When K2YAgBr6 (Fm-3m) is calculated with HSE06@PBE, the calculated minimum direct energy gap is 4.838 eV.
When a sheet of Mo3S4Se2 (-0.5% biaxial strain in its plane) is calculated with DFT (r2SCAN), the calculated minimum direct energy gap is 1.736 eV.
When Hf3ZrO8 (Amm2) is calculated with DFT (PBE), the calculated minimum direct energy gap is 4.446 eV.
We ran r²SCAN+rVV10 on Mo4S6SeTe (P3m1) and found that its calculated minimum direct energy gap is 0.994 eV.
When cubic CsPbBr3 is calculated with DFT (PBEsol), the calculated minimum direct energy gap is 1.444 eV.
When Y4MgZnS8 (F-43m) (ε = +1.5% along [111], all other strain components zero) is calculated with HSE06@PBE, the calculated minimum direct energy gap is 2.184 eV.
When Bi2Te3 (R-3m) (-1.5% biaxial strain in the (0001) plane) is calculated with PBE+D3(BJ), the calculated minimum direct energy gap is 0.319 eV. When unstrained Bi2Te3 (R-3m) is measured, the smallest direct gap is 0.18 eV.
We ran HSE06@PBE on Zr3N4 (I-43d) and found that its calculated minimum direct energy gap is 2.870 eV. Experimentally, Zr3N4 (cubic Th3P4 type, I-43d) has a band gap of 1.6 eV (direct; spectroscopy combined with theory, soft X-ray spectroscopy).
We ran HSE06@PBE on HfZr3O8 (Amm2) ([100] axis strained uniaxially by +1%) and found that its calculated minimum direct energy gap is 6.224 eV.
When Ruddlesden-Popper Ba2SnO4 (I4/mmm) ((110) biaxial strain, ε = -1.5%) is calculated with PBE0@PBE, the calculated minimum direct energy gap is 5.656 eV.
When Pb2TiHfO6 (Pmm2) is calculated with HSEsol, the calculated minimum direct energy gap is 3.681 eV.
When Mg2SSe (P3m1) is calculated with DFT (PBEsol), the calculated minimum direct energy gap is 2.701 eV.
We ran PBE0 on In5AlP2As4 (Pm) and found that its calculated minimum direct energy gap is 1.481 eV.
When Mg2GeSiN4 (I-4) (external pressure of 2.5 GPa) is calculated with TASK, the calculated minimum direct energy gap is 5.021 eV.
We ran hybrid DFT (HSE06) on SnSiGe2 (Cm) and found that its calculated minimum direct energy gap is 0.225 eV.
We ran GW (G0W0 from PBE) on zinc-blende AlAs (F-43m) (-1.5% uniaxial strain along [111]) and found that its calculated minimum direct energy gap is 2.904 eV. As measured, unstrained AlAs (cubic, F-43m) has a smallest direct gap of 2.95 eV.
When 4H-SnSe2 (P63mc) is calculated with GW (G0W0 from PBE), the calculated minimum direct energy gap is 1.300 eV. In the lab, SnSe2 (CdI2 type, P-3m1) shows a smallest direct gap of 1.97 eV (single crystal, 77 K, allowed direct transitions, optical absorption edge).
When Ga3PAs2 (I-4m2) is calculated with hybrid DFT (HSE06), the calculated minimum direct energy gap is 1.484 eV.
We ran hybrid DFT (HSE06) on SnSi3 (R3m) ((0001) biaxial strain, ε = +1.5%) and found that its calculated minimum direct energy gap is 0.489 eV.
When a freestanding sheet of Ge2SeTe is calculated with r²SCAN+rVV10, the calculated minimum direct energy gap is 0.813 eV.
We ran B3LYP on Cu2CN2 (I4/mmm) (-1.5% biaxial strain in the (100) plane) and found that its calculated minimum direct energy gap is 3.256 eV.
When Si2GeO6 (C222) is calculated with HSE06@PBE, the calculated minimum direct energy gap is 6.601 eV.
When RbLiTe2 (P6_3/mmc) (external pressure of 1.5 GPa) is calculated with rSCAN (remark: doubtful: the gap is so narrow that the bands may be crossed or inverted), the calculated minimum direct energy gap is 0.051 eV.
We ran DFT-LDA on Zr2GeSiO8 (I-4) and found that its calculated minimum direct energy gap is 3.983 eV.